Calculated properties

r2SCAN predicts that ZrCu2Si2 [I4/mmm, #139] (elements: metals) has an energy of the cheapest swap of two unlike atoms of 1.52 eV. r2SCAN predicts that K2LiAgP2O7 [C2221] has a magnetic moment of 0.0 μB per atom. r2SCAN predicts that the (100) surface of GaSi4C4N [C2] has an ionization energy of 5.2 eV. r2SCAN gives La2YThN4 [P2/c] a surface energy of the lowest termination of the easiest face of 0.89 J/m² and a work function of the lowest termination of the easiest face of 1.46 eV. r2SCAN gives Fe3Co4Zn [R-3m, #166] a magnetic moment of 1.8 μB per atom. r2SCAN predicts that Ce3Ga5O12 [Ia-3d, #230] (remark: the magnetic order is undecided) has a magnetic moment of 0.1 μB per atom. revTPSS gives LaIr2 [Fd-3m] a density of 15.57 g/cm³ and a states at Fermi level of 0.34 per eV per atom. r2SCAN+rVV10 gives RbZnH2(201) [P4/mbm, #127] a surface energy of 0.2 J/m². HSE06 gives SrLuCuS3 [Cmcm, #63] a calculated least direct gap of 2.49 eV. r2SCAN predicts that Y5Ir13 [P-6m2, #187] has a density of 15.42 g/cm³, an energy above competing phases of -6 meV/atom, a cohesive energy of 7.01 eV/atom and a states at Fermi level of 0.68 per eV per atom. r2SCAN predicts that MgAu2Ga [P63/mmc, #194] has a shear modulus of 40 GPa and a Young's modulus of 108 GPa. r2SCAN gives Ni2IrPt2 [I4mm, #107] a shear modulus of 113 GPa and a Young's modulus of 296 GPa. r2SCAN gives Sc5MgCu4(001) [P4/m, #83] a surface energy of 1.4 J/m². r2SCAN gives the (108) surface of La4Cu2Te3 [Cmc21] a surface energy of 0.8 J/m². r2SCAN+rVV10 predicts that SrAg2SiS4 [I222, #23] has a formation energy of -1.0 eV per atom. the RPA on parting layers (on PBEsol's orbitals, with r2SCAN+D4's spacing and relaxation) predicts that BiCu2SbS4 [Pmn21] has an exfoliation energy by the RPA of 57.3 meV/Å². r2SCAN gives CoNiPt [P2/m] a formation energy of -0.1 eV per atom. r2SCAN gives Ba3SnSeS3(10-11) [R3m, #160] a surface energy of 0.3 J/m². r2SCAN gives La2Gd4O9 [C2/m, #12] a volume of 15 Å³ per atom. HSE06 gives CaCdS2 [R-3m, #166] a calculated least direct gap of 3.66 eV and a calculated band gap with spin-orbit coupling of 3.44 eV. r2SCAN gives KBa2PCl2 [P63/mmc, #194] a volume of 35 Å³ per atom. r2SCAN+rVV10 gives Be4PoTe3 [P-43m, #215] a magnetic moment of 0.0 μB per atom. r2SCAN+rVV10 gives MgCd4O5 [R-3m, #166] a volume of 12 Å³ per atom. r2SCAN gives Zr8O2N3 [C2/m, #12] a magnetic moment of 0.0 μB per atom. HSE06 predicts that Mg17V6O32 [R-3m, #166] has a calculated band gap of 4.0 eV. r2SCAN0 gives Sr7EuMg8O16 [Pm, #6] a formation energy of -2.9 eV per atom. r2SCAN predicts that SrAgSeF [P4/nmm, #129] has an electronic permittivity by r2SCAN of 5.12. r2SCAN+rVV10 predicts that Sc3ZrN4 [Cmmm, #65] has a formation energy of -2.2 eV per atom. r2SCAN+rVV10 gives a neutral Te vacancy in K9Hg5TlTe5 [P42/m] (Te-rich) a formation energy of 3.1 eV. r2SCAN predicts that BTe [C2/m, #12] has a shear modulus of 21 GPa and a Young's modulus of 50 GPa. r2SCAN+rVV10 predicts that Bi2Sn4SiO13(100) [C2/c, #15] has a surface energy of 0.4 J/m². r2SCAN predicts that MgNi2Au13CdIn [P3] has a magnetic moment of 0.0 μB per atom.